Simulation summary

P substituting for Co at the coincidence interface of B20 CoSi(001) with N-terminated TiN(111), one solute atom per 1.15 nm², matched at 6:15 surface cells, rotated by 0°, TiN strained by 1.5% and -2.4% | RPBE (remark: not checked against measurements; an idealized interface, with no sites tried inside the TiN; the host has moments that may be an artifact; the interface was relaxed in a higher electronic state; the solute relaxes over 1 Å off that site) | segregation energy at the most stable site, relative to a substitutional site in bulk CoSi (negative = favorable segregation) -3.19 eV